Task: estimate the PBE+D3(BJ) result for monoclinic HfPtS4 [P2/m] (-1.6% uniaxial strain parallel to [001]).
Answer: first-shell Pt bond distance (max.) 2.440 Å and average transverse strain 0.361 %

Q: What does PBE give for orthorhombic ordered Sr0.5Ca0.5ZrO3 [Cmmm]?
A: The E_f is -3.24 eV/atom.

Q: What does PBEsol give for a sheet of C (in-plane strain: +4.8%, biaxial)?
A: The strain-induced change in total energy is 140.5 meV atom⁻¹ and the average in-plane stress σ2D (+ tensile, − compressive) is 16.12 N/m.

Q: What does PBEsol give for Al2S3 [Cc] (on the lattice of Ga2S3)?
A: The harmonic mean of the directional hole effective masses is 1.403 mₑ.

Q: What does PBE0@PBE give for cubic KAgGeF6 [F-43m]?
A: The calculated lowest direct band-gap energy E_dir is 5.132 eV.

Q: What does PBE give for orthorhombic TiVSi2 [Cmmm]?
A: The V/N is 13.8 Å^3/atom.

Task: estimate the PBE result for PbCdS2 [P3m1].
Answer: V/N 30.7 Å^3/atom

Task: estimate the r2SCAN result for orthorhombic PdAuSn8 [C222] (under biaxial strain of +3% in the (100) plane).
Answer: unit cell dimension a 6.281 Å, b-axis lattice constant 12.20 Å, c-axis length 6.651 Å, volumetric mass density 8.168 g/cm3, mean nearest-neighbour distance 2.833 Å and minimum first-shell distance around Pd 2.804 Å

Q: What does PBE give for IrPtPd2Si4 [Pm]?
A: The volumetric mass density is 9.864 g/cm3, the mean nearest-neighbour distance is 2.434 Å, the unit cell dimension a is 5.583 Å, the b-axis lattice constant is 3.530 Å, the c-axis length is 6.087 Å and the lattice parameter β (conventional cell) is 90.50 degrees.

Task: estimate the LDA result for Pb2ZrSnO6 [P4/mmm] (at 8 GPa).
Answer: calculated lowest direct band-gap energy E_dir 2.406 eV

Task: estimate the PBE result for monoclinic YIn2Al2N5 [Cm] (+2% uniaxial strain parallel to [010]).
Answer: first-shell Al bond distance (max.) 2.004 Å and average transverse strain -0.589 %

When Pr2CuO4 (I4/mmm) is measured, the ordered moment is 0.4 μB (for Cu, neutron scattering).
Task: estimate the revTPSS result for tetragonal Pr2CuO4 [I4/mmm].
Answer: near-Fermi-level density of states (DOS, window half-width ≈ 0.2 eV) 1.001 states/eV per atom, spin polarization around the Fermi energy 92.56 % and max. atomic spin moment ms 1.703 μ_B